Within PBEsol, tetragonal Al<sub>5</sub>Co<sub>4</sub>Pt (110) (P4/mmm, No. 123) (slab thickness = 5.9 Å) is found to have a mean nearest-neighbor separation of 2.451 angstrom, a film thickness (nucleus to nucleus) of 4.306 angstrom and a minimum distance between any two atoms of 2.397 angstrom.